We ran r2SCAN meta-GGA on LiSc3Rh4 [R-3m] and found that its shear modulus is 51 GPa and its Young's modulus is 136 GPa.

We ran r2SCAN meta-GGA on Cu3Mg2SbO6 [R-3c] and found that its shear modulus is 55 GPa and its Young's modulus is 144 GPa.

We ran r2SCAN meta-GGA on Mg2RhSi [P63/mmc] and found that its shear modulus is 67 GPa and its Young's modulus is 164 GPa.

We ran r2SCAN+rVV10 on ThAsSe [P4/nmm] and found that its shear modulus is 47 GPa and its Young's modulus is 121 GPa.

We ran r2SCAN meta-GGA on MgZn7O8 [P3m1] and found that its shear modulus is 43 GPa and its Young's modulus is 117 GPa.

When Sc4MgIn3 [I4/mmm] is calculated with r2SCAN+rVV10, the shear modulus is 37 GPa and the Young's modulus is 95 GPa.

When Sc4ON3 [Cmmm] is calculated with r2SCAN meta-GGA, the shear modulus is 161 GPa and the Young's modulus is 383 GPa.

We ran r2SCAN meta-GGA on Ag2BeGeO4 [Pc] and found that its shear modulus is 31 GPa and its Young's modulus is 86 GPa.

When GeSb2Te4 [R3m] is calculated with r2SCAN+rVV10, the shear modulus is 22 GPa and the Young's modulus is 53 GPa.

When SrHf3N4 [P63/mmc] is calculated with DFT (PBEsol), the shear modulus is 147 GPa and the Young's modulus is 358 GPa.

We ran r2SCAN meta-GGA on NbMoB3 [Cmcm] and found that its shear modulus is 217 GPa and its Young's modulus is 527 GPa.

When LiMg3Ga3 [Cmcm] is calculated with r2SCAN meta-GGA, the shear modulus is 22 GPa and the Young's modulus is 58 GPa.